* WMo3Se2Te6 (space group P3m1, #156), biaxial ε_∥ = +1.2%, (0001) plane: rVV10 strain energy 3.436 meV atom⁻¹, mean in-plane stress σ_∥ (positive = tensile) 1.748 GPa
* Sr2TiSnO6 (space group I4/m, #87), pressure: 2 GPa: rigid-ion Morse (force field) cell volume per atom 12.6 Å³ per atom
* GaB5N4Sb2 (space group Amm2, #38): LDA mean density of states in a window of roughly ±0.4 eV centred on E_F 0.317 states/eV per atom
* InGaAlAs3 (space group Cm, #8): PBEsol cell volume per atom 24.5 Å³ per atom
* TaMoCo4Ni2 (space group Amm2, #38), biaxial ε_∥ = -0.8%, (010) plane: EAM (force field) strain energy 0.843 meV atom⁻¹, mean in-plane stress σ_∥ (positive = tensile) -1.352 GPa
* VSe2 (vanadium diselenide), nanosheet: PBEsol (remark: doubtful) mean density of states in a window of roughly ±0.2 eV centred on E_F 0.567 states/eV per atom, maximum atom-resolved spin moment 0.539 μB
* Na2InGa (space group F-43m): PBEsol+D3(BJ) cell volume per atom 20.6 Å³ per atom
* Cs2Zn3N2S (space group P6/mmm): AM05 ΔH_f -0.14 eV/atom
* VSn2S6 (space group P-3m1), at 1 GPa: rev-vdW-DF2 volumetric change -2.929 %
* akimotoite (magnesium metasilicate) (space group R-3, #148): mBJ (remark: doubtful) harmonic mean of the directional hole effective masses 3.089 m₀
* Pt2Pd2GeSi3 (space group Pm), at 15 GPa: PET-OMat-S (machine-learned potential) cell volume per atom 14.4 Å³ per atom
* Ni5Cu3In4 (space group P3m1, #156): PBE (remark: doubtful: it includes the strain energy of another functional's geometry) ΔH_f -0.01 eV/atom
* Sn3C2Ge (space group I-4m2), +1.5% uniaxial strain along [110], other dimensions held: r2SCAN+D3(BJ) (remark: doubtful) mean density of states in a window of roughly ±0.2 eV centred on E_F 0.071 states/eV per atom
* Hf4ZnSi (space group I422): PBE cell volume per atom 19.2 Å³ per atom
* Pb2TiTaO6 (space group P4/mmm, #123), +1% [100] uniaxial strain, lateral dimensions fixed: LDA mean density of states in a window of roughly ±0.2 eV centred on E_F 0.299 states/eV per atom
* SbTaBr8 (space group P2/m, #10): r2SCAN calculated E_g 0.46 eV
* K3TaO8 (space group I-42m), +1.6% biaxial strain in the (001) plane: PBEsol cell volume per atom 15.3 Å³ per atom
* SnSi3O8 (space group C2/m, #12), +2% [010] uniaxial strain, lateral dimensions fixed: PET-OMat-S (machine-learned potential) strain energy 6.158 meV atom⁻¹, σ_uniaxial (tensile > 0) 10.70 GPa
* InAlPSb (space group P-4m2, #115), fixed InAlAsSb cell: HSE06 calculated E_g 0.77 eV
* LaSc2In2N5 (space group R3m, #160): revPBE electron effective mass 0.63 m₀
* ZrPtS4 (space group P2/m), +0.8% biaxial strain in the (100) plane: PBE+D3(BJ) lowest optical-branch frequency at the BZ center (negative for an imaginary mode) -118.7 cm^-1
* HfNb2N3 (space group P2/m, #10), pressure: 10 GPa: r2SCAN mean density of states in a window of roughly ±0.4 eV centred on E_F 0.377 states/eV per atom
* Y4Pd4InBi (space group P4/m, #83): PBE mean density of states in a window of roughly ±0.2 eV centred on E_F 0.643 states/eV per atom
* Mn3AlC (space group Pm-3m, #221): SevenNet-l3i5 (machine-learned potential) (remark: without LO-TO splitting) ω_max(Γ) 763 cm^-1